r2SCAN meta-GGA predicts that Ag$_{5}$AuSe$_{4}$ (space group #12) has a lightness (L*) of 63, a CIE a* of 9, a CIELAB b* (+ yellow, − blue) of -1 and a chroma in the CIE L*a*b* colour space of 9.
r2SCAN meta-GGA gives La$_{3}$Ga (space group #11) a lightness (L*) of 85, a CIE a* of -1, a CIELAB b* (+ yellow, − blue) of 0.00 and a chroma in the CIE L*a*b* colour space of 1.
r2SCAN meta-GGA predicts that Fe$_{4}$Co (space group #166) has a lightness (L*) of 79, a CIE a* of 1, a CIELAB b* (+ yellow, − blue) of 4 and a chroma in the CIE L*a*b* colour space of 4.
r2SCAN meta-GGA gives ScO (space group P63/mmc) a lightness (L*) of 76, a CIE a* of -1, a CIELAB b* (+ yellow, − blue) of 8 and a chroma in the CIE L*a*b* colour space of 8.